First-principles data

C2 Ni1 O6 Pb1 [R-3m], at a pressure of 2.5 GPa | HSE06 hybrid DFT | volume change: -2.719 %
Ag2 Ge1 S3 [Cc] | DFT (PBEsol) (remark: doubtful: the gap is so narrow that the bands may be inverted) | orientationally averaged effective hole mass (harmonic average): 0.210 m₀
rubidium aluminum bismuth hydride (RbAlBiH) [R3m] | DFT (PBEsol) | formation energy from the elements: -0.24 eV per atom
MgZn4Se4Te [R3m] | r2SCAN meta-GGA | ρ_calc: 4.923 g/cm³ | avg. NN distance rNN: 2.488 Å | a-axis lattice constant: 4.098 Å | c: 50.74 Å | ⟨d⟩ from the Mg site to its 4 NNs: 2.649 Å
Al2GaP2As [I4mm] | DFT (PBEsol) | average volume per atom: 16.9 Å^3/atom
Lu2ScInN [P4/mmm], on the lattice of Y2ScInN | r2SCAN meta-GGA | calculated band-gap energy: 0.00 eV
intermetallic Ti4CoHg3 [P4/mmm] | r2SCAN meta-GGA (remark: doubtful: two programs disagree under PBEsol) | spin polarization P close to the Fermi level: 27.64 % | largest atomic spin magnetic moment: 1.589 μB
CS2 [Pbcn] | HSE06+BSE | exciton binding energy (lowest direct state): 2.243 eV